Calculated properties

NiAl (nickel monoaluminide) [Pm-3m, #221], randomly distributed C interstitials, 11.8 for every 100 lattice sites, starting position chosen with an ML potential by PBEsol (remark: the interstitials may not be on their most stable site; many interstitials left their starting site; many defects may have changed form on relaxing; a cell changed shape, which a film might not allow) → typical nearest-neighbor distance d(C–C) 3.31 angstrom, typical interatomic distance from carbon to the closest aluminum atom 2.01 angstrom, typical interatomic distance from carbon to the closest nickel atom 1.88 angstrom, typical nearest-neighbor distance d(Al–Al) 2.77 angstrom, typical interatomic distance from aluminum to the closest nickel atom 2.40 angstrom, typical nearest-neighbor distance d(Ni–Ni) 2.62 angstrom
NiSi [Pnma], randomly placed interstitial C atoms, 3.1 per 100 lattice sites, begun on the site that a DFT search chose by PBEsol (remark: the interstitials may not be on their most stable site) → typical nearest-neighbor distance d(C–C) 3.97 angstrom, typical interatomic distance from carbon to the closest nickel atom 1.92 angstrom, typical interatomic distance from carbon to the closest silicon atom 1.83 angstrom, typical nearest-neighbor distance d(Ni–Ni) 2.61 angstrom, typical interatomic distance from nickel to the closest silicon atom 2.27 angstrom, typical nearest-neighbor distance d(Si–Si) 2.64 angstrom